DFT results

Formula  Symmetry  System  Functional  Remark  p-orbital spin population in the atom's PAW sphere [electrons]
B4 ZnO  -  Re_Zn, charge +2, spin 3/2, about Cs symmetry, nucleus: O with 3 Zn at 2.03 to 2.07 Å and 1 Re at 2.04 Å, 2.04 Å from the atom with the most spin  HSE06  -  0.059
beta-Ga2O3  C2/m  Be on Ga's site next to Cl on O's site, charge +1, spin 1/2, on the Ga site with 4 O at a mean 1.84 Å and the O site with 3 Ga at a mean 1.91 Å, about C1 symmetry, nucleus: O with 3 Ga at 1.88 to 2.03 Å, 2.31 Å from the atom with the most spin  HSE06  -  0.280
monoclinic ZrO2  -  Ag_Zr, charge -2, spin 1/2, about C1 symmetry, nucleus: O with 3 Zr at 2.09 to 2.22 Å and 1 Ag at 2.12 Å, 2.12 Å from the atom with the most spin  HSE06  -  0.069
Si2N2O  Cmc2_1  O_N-N_O complex, charge -1, spin 1/2, about C1 symmetry, nucleus: N with 3 Si at 1.73 to 1.74 Å, 2.69 Å from the atom with the most spin  HSE06  this charge is never the stable one  0.028
wurtzite GaN  -  N_i-Fe_Ga complex, charge +1, spin 5/2, about C1 symmetry, nucleus: N with 1 N at 1.25 Å, 2 Ga at 2.01 to 2.09 Å and 1 Fe at 2.03 Å, part of the defect, 2.03 Å from the atom with the most spin  HSE06  a state with opposed spins is lower; not HSE06's ground state  0.061
wurtzite AlN  -  Cr_Al, charge -1, spin 2, about C3v symmetry, nucleus: N with 3 Al at 1.83 to 1.85 Å and 1 Cr at 2.07 Å, 2.07 Å from the atom with the most spin, mean of 3 alike  HSE06  -  0.005
rutile GeO2  P4_2/mnm  Ga_Ge-Ga_Ge complex, charge 0, spin 1, about Cs symmetry, nucleus: O with 2 Ge at 1.96 to 2.02 Å and 1 Ga at 2.08 Å, 3.0 Å from the atom with the most spin  HSE06  -  0.676
InGaZnO4  P2/m  Co_Ga, Ga and Zn ordered in rows, charge -1, spin 3/2, about Cs symmetry, nucleus: O with 2 Zn at 1.94 Å, 1 Co at 2.00 Å and 1 Ga at 2.01 Å, 2.0 Å from the atom with the most spin  HSE06  -  0.039